{"compound": "amorphous In-Ga-O with In:Ga = 3:1", "system": "O atom (bonded to 4 In; 3.38 Å from the defect) at an O vacancy with one H 2.3 Å away (charge -1; as H on metal; the missing O was bonded to 3 In; the metals nearest to the vacant site are In at 1.3 Å, In at 2.0 Å, In at 2.5 Å, In at 3.7 Å and In at 3.8 Å)", "method": "HSE06 on r2SCAN geometries", "remark": "such values missed their lab check; a learned potential made the glass; the structure isn't a minimum in HSE06; it may ionize in a larger cell; metals trap two of the electrons, and in HSE06 such forms are almost never as stable as charge +1", "¹⁷O quadrupole coupling C_Q (eQV_zz/h) [MHz]": 1.31}
{"compound": "amorphous In-Ga-O with In:Ga = 1:2", "system": "O atom (bonded to 1 In and 2 Ga; 3.54 Å from the defect) at an O vacancy holding one H (charge +1; as H on metal; the missing O was bonded to 1 In and 2 Ga; nearest metals Ga at 1.7 Å, In at 2.0 Å, Ga at 2.6 Å, Ga at 3.3 Å and In at 3.4 Å)", "method": "r²SCAN", "remark": "such values missed their lab check; a learned potential made the glass", "¹⁷O quadrupole coupling C_Q (eQV_zz/h) [MHz]": 6.34, "electric-field-gradient (EFG) asymmetry η": 0.32}
{"compound": "amorphous In-Zn-O with In:Zn = 5:1", "system": "O atom (bonded to 4 In; 2.45 Å from the defect) at an O vacancy (charge +2; the missing O was bonded to 3 In and 1 Zn; nearest metals In at 2.2 Å, In at 2.3 Å, Zn at 2.7 Å, In at 2.7 Å and In at 3.4 Å)", "method": "r²SCAN", "remark": "such values missed their lab check; a learned potential made the glass", "¹⁷O quadrupole coupling C_Q (eQV_zz/h) [MHz]": 2.72, "electric-field-gradient (EFG) asymmetry η": 0.39}
{"compound": "non-crystalline In–Ga–Zn oxide with [In]:[Ga]:[Zn] = 5:1:3", "system": "O atom (bonded to 1 In, 1 Ga and 2 Zn; 3.30 Å from the defect) at an O vacancy with one H 2.5 Å away (charge -1; as H on metal; the missing O was bonded to 2 In, 1 Ga and 1 Zn; the metals nearest to the vacant site are In at 1.8 Å, In at 1.9 Å, In at 2.7 Å, In at 3.3 Å and Ga at 3.6 Å)", "method": "r²SCAN", "remark": "such values missed their lab check; a learned potential made the glass; it may ionize in a larger cell; metals trap two of the electrons, and in HSE06 such forms are almost never as stable as charge +1", "¹⁷O quadrupole coupling C_Q (eQV_zz/h) [MHz]": 2.36, "electric-field-gradient (EFG) asymmetry η": 0.61}
{"compound": "amorphous Ga-Zn-O with Ga:Zn = 1:2", "system": "O atom (bonded to 2 Ga and 1 Zn at 1.85 to 1.95 Å), defect-free, melt-quenched sample 7", "method": "r²SCAN", "remark": "such values missed their lab check; a learned potential made the glass", "¹⁷O quadrupole coupling C_Q (eQV_zz/h) [MHz]": 6.01, "electric-field-gradient (EFG) asymmetry η": 0.13}
{"compound": "non-crystalline In–Ga–Zn oxide with [In]:[Ga]:[Zn] = 1:1:4", "system": "O atom (bonded to 1 In and 3 Zn at 1.93 to 2.46 Å), defect-free, melt-quenched sample 5", "method": "r²SCAN", "remark": "such values missed their lab check; a learned potential made the glass", "¹⁷O quadrupole coupling C_Q (eQV_zz/h) [MHz]": -1.38, "electric-field-gradient (EFG) asymmetry η": 0.42}
{"compound": "non-crystalline In–Ga–Zn oxide with [In]:[Ga]:[Zn] = 1:3:6", "system": "O atom (bonded to 1 Ga and 3 Zn; 3.45 Å from the defect) at interstitial H (charge -1; as H on metal; nearest metals Zn at 1.7 Å, Ga at 1.7 Å, Zn at 2.5 Å, Zn at 2.9 Å and Zn at 3.1 Å)", "method": "r²SCAN", "remark": "such values missed their lab check; a learned potential made the glass; usually not the lowest form at this charge", "¹⁷O quadrupole coupling C_Q (eQV_zz/h) [MHz]": 2.67, "electric-field-gradient (EFG) asymmetry η": 0.66}
{"compound": "non-crystalline In–Ga–Zn oxide with [In]:[Ga]:[Zn] = 2:3:1", "system": "O atom (bonded to 2 In and 1 Ga at 1.87 to 2.14 Å), defect-free, melt-quenched sample 3", "method": "HSE06 on r2SCAN geometries", "remark": "such values missed their lab check; a learned potential made the glass", "¹⁷O quadrupole coupling C_Q (eQV_zz/h) [MHz]": 3.97}
{"compound": "amorphous In-Zn oxide (In:Zn = 1:2)", "system": "O atom (bonded to 4 Zn; 3.76 Å from the defect) at interstitial H (charge -1; as a hydroxyl; nearest metals Zn at 2.2 Å, Zn at 2.2 Å, Zn at 2.6 Å, In at 2.7 Å and In at 2.9 Å)", "method": "LAK on r2SCAN geometries", "remark": "such values missed their lab check; a learned potential made the glass; it may ionize in a larger cell; metals trap two of the electrons, and in HSE06 such forms are almost never as stable as charge +1", "¹⁷O quadrupole coupling C_Q (eQV_zz/h) [MHz]": 0.97}
{"compound": "non-crystalline In–Ga–Zn oxide with [In]:[Ga]:[Zn] = 5:1:6", "system": "O atom (bonded to 2 In and 2 Zn; 3.62 Å from the defect) at interstitial H (charge +1; as a hydroxyl; nearest metals Zn at 2.5 Å, Zn at 2.5 Å, Zn at 2.5 Å, Zn at 2.6 Å and Zn at 2.8 Å)", "method": "LAK on r2SCAN geometries", "remark": "such values missed their lab check; a learned potential made the glass; includes a lasting rearrangement of the glass", "¹⁷O quadrupole coupling C_Q (eQV_zz/h) [MHz]": 4.14}
{"compound": "amorphous In-Zn-O with In:Zn = 1:3", "system": "O atom (bonded to 1 In and 3 Zn; 3.12 Å from the defect) at an O vacancy with one H 3.2 Å away (charge -1; as H on metal; the missing O was bonded to 4 Zn; the metals nearest to the vacant site are Zn at 1.5 Å, Zn at 1.6 Å, Zn at 2.0 Å, Zn at 2.7 Å and Zn at 3.2 Å)", "method": "LAK on r2SCAN geometries", "remark": "such values missed their lab check; a learned potential made the glass; it may ionize in a larger cell; metals trap two of the electrons, and in HSE06 such forms are almost never as stable as charge +1", "¹⁷O quadrupole coupling C_Q (eQV_zz/h) [MHz]": -3.27}
{"compound": "non-crystalline In–Ga–Zn oxide with [In]:[Ga]:[Zn] = 2:1:2", "system": "O atom (bonded to 2 In and 1 Ga; 3.24 Å from the defect) at interstitial H (charge -1; as H on metal; nearest metals In at 1.8 Å, In at 2.0 Å, Zn at 2.4 Å, Zn at 2.7 Å and In at 3.2 Å)", "method": "HSE06 on r2SCAN geometries", "remark": "such values missed their lab check; a learned potential made the glass; usually not the lowest form at this charge", "¹⁷O quadrupole coupling C_Q (eQV_zz/h) [MHz]": 5.58}
{"compound": "amorphous In-Zn-O with In:Zn = 1:5", "system": "O atom (bonded to 1 In and 3 Zn; 3.86 Å from the defect) at an O vacancy holding two H (charge +2; as one H on metal and a hydroxyl; the missing O was bonded to 2 In and 2 Zn; nearest metals Zn at 1.9 Å, Zn at 1.9 Å, In at 2.6 Å, In at 2.9 Å and Zn at 3.3 Å)", "method": "r²SCAN", "remark": "such values missed their lab check; a learned potential made the glass", "¹⁷O quadrupole coupling C_Q (eQV_zz/h) [MHz]": 1.72, "electric-field-gradient (EFG) asymmetry η": 0.07}
{"compound": "non-crystalline In–Ga–Zn oxide with [In]:[Ga]:[Zn] = 3:1:1", "system": "O atom (bonded to 2 In, 1 Ga and 1 Zn at 1.86 to 2.48 Å), defect-free, melt-quenched sample 6", "method": "r²SCAN", "remark": "such values missed their lab check; a learned potential made the glass", "¹⁷O quadrupole coupling C_Q (eQV_zz/h) [MHz]": -3.24, "electric-field-gradient (EFG) asymmetry η": 0.31}
{"compound": "a-In2O3", "system": "O atom (bonded to 3 In; 3.62 Å from the defect) at an O vacancy holding one H (charge +1; as H on metal; the missing O was bonded to 4 In; nearest metals In at 2.3 Å, In at 2.4 Å, In at 2.5 Å, In at 2.6 Å and In at 3.5 Å)", "method": "HSE06 on r2SCAN geometries", "remark": "such values missed their lab check; a learned potential made the glass", "¹⁷O quadrupole coupling C_Q (eQV_zz/h) [MHz]": 5.85}
{"compound": "amorphous In-Zn-O with In:Zn = 2:1", "system": "O atom (bonded to 3 In and 1 Zn; 3.29 Å from the defect) at an O vacancy with one H 3.8 Å away (charge -1; as H on metal; the missing O was bonded to 3 In and 1 Zn; the metals nearest to the vacant site are Zn at 1.8 Å, In at 1.8 Å, In at 2.2 Å, Zn at 2.9 Å and In at 3.2 Å)", "method": "r²SCAN", "remark": "such values missed their lab check; a learned potential made the glass; it may ionize in a larger cell; metals trap two of the electrons, and in HSE06 such forms are almost never as stable as charge +1", "¹⁷O quadrupole coupling C_Q (eQV_zz/h) [MHz]": -1.02, "electric-field-gradient (EFG) asymmetry η": 0.71}
{"compound": "non-crystalline In–Ga–Zn oxide with [In]:[Ga]:[Zn] = 2:1:3", "system": "O atom (bonded to 1 In, 1 Ga and 1 Zn at 1.81 to 2.09 Å), defect-free, melt-quenched sample 6", "method": "r²SCAN", "remark": "such values missed their lab check; a learned potential made the glass", "¹⁷O quadrupole coupling C_Q (eQV_zz/h) [MHz]": 4.12, "electric-field-gradient (EFG) asymmetry η": 0.10}
{"compound": "amorphous In-Ga-O with In:Ga = 2:1", "system": "O atom (bonded to 2 In and 2 Ga at 1.90 to 2.29 Å), defect-free, melt-quenched sample 5", "method": "HSE06 on r2SCAN geometries", "remark": "such values missed their lab check; a learned potential made the glass", "¹⁷O quadrupole coupling C_Q (eQV_zz/h) [MHz]": 2.47}
{"compound": "amorphous Ga-Zn-O with Ga:Zn = 5:1", "system": "O atom (bonded to 3 Ga; 2.52 Å from the defect) at an O vacancy holding two H (charge 0; as two H on metals; the missing O was bonded to 3 Ga; nearest metals Ga at 1.7 Å, Ga at 1.9 Å, Ga at 2.3 Å, Ga at 3.3 Å and Ga at 3.4 Å)", "method": "LAK on r2SCAN geometries", "remark": "such values missed their lab check; a learned potential made the glass", "¹⁷O quadrupole coupling C_Q (eQV_zz/h) [MHz]": 4.23}
{"compound": "amorphous Ga-Zn-O with Ga:Zn = 1:5", "system": "O atom (bonded to 1 Ga and 2 Zn; 2.95 Å from the defect) at an O vacancy (charge +2; the missing O was bonded to 4 Zn; nearest metals Zn at 2.1 Å, Zn at 2.4 Å, Zn at 2.5 Å, Zn at 2.5 Å and Zn at 3.0 Å)", "method": "HSE06 on r2SCAN geometries", "remark": "such values missed their lab check; a learned potential made the glass", "¹⁷O quadrupole coupling C_Q (eQV_zz/h) [MHz]": 5.11}
{"compound": "amorphous In-Ga-O with In:Ga = 1:1", "system": "O atom (neighbours In at 2.05 Å (which has 4 O), In at 2.28 Å (6 O), In at 2.29 Å (6 O), In at 2.56 Å (7 O); 3.61 Å from the defect) at an O vacancy holding two H (charge 0; as two H on metals; the missing O was bonded to 3 In and 1 Ga; nearest metals In at 1.9 Å, In at 2.1 Å, Ga at 2.4 Å, In at 2.5 Å and In at 3.9 Å)", "method": "LAK on r2SCAN geometries", "remark": "such values missed their lab check; a learned potential made the glass", "¹⁷O quadrupole coupling C_Q (eQV_zz/h) [MHz]": -3.38, "electric-field-gradient (EFG) asymmetry η": 0.69}
{"compound": "non-crystalline In–Ga–Zn oxide with [In]:[Ga]:[Zn] = 4:2:3", "system": "O atom (bonded to 2 Ga and 2 Zn; 3.05 Å from the defect) at an O vacancy holding one H (charge -1; as H on metal; the missing O was bonded to 2 In and 2 Zn; nearest metals In at 1.7 Å, In at 2.1 Å, Zn at 2.3 Å, Zn at 2.3 Å and In at 3.2 Å)", "method": "LAK on r2SCAN geometries", "remark": "such values missed their lab check; a learned potential made the glass; metals trap two of the electrons, and in HSE06 such forms are almost never as stable as charge +1; the sign means little, as η is near 1", "¹⁷O quadrupole coupling C_Q (eQV_zz/h) [MHz]": -2.62}
{"compound": "a-InGaZnO4", "system": "O atom (bonded to 2 Ga and 1 Zn; 2.32 Å from the defect) at an O vacancy with one H 3.5 Å away (charge -1; as H on metal; the missing O was bonded to 3 In and 1 Ga; the metals nearest to the vacant site are In at 1.6 Å, In at 1.8 Å, In at 2.2 Å, Zn at 3.5 Å and Ga at 3.6 Å)", "method": "r²SCAN", "remark": "such values missed their lab check; a learned potential made the glass; metals trap two of the electrons, and in HSE06 such forms are almost never as stable as charge +1", "¹⁷O quadrupole coupling C_Q (eQV_zz/h) [MHz]": 5.63, "electric-field-gradient (EFG) asymmetry η": 0.27}
{"compound": "amorphous In-Ga-O with In:Ga = 1:5", "system": "O atom (bonded to 3 Ga at 1.85 to 1.93 Å), defect-free, melt-quenched sample 4", "method": "HSE06 on r2SCAN geometries", "remark": "such values missed their lab check; a learned potential made the glass", "¹⁷O quadrupole coupling C_Q (eQV_zz/h) [MHz]": 7.06}